DFT results

Hf₃Co₂Ni₂Si₄ in Imm2, #44 / DFT (r2SCAN) / volume 14 Å³/atom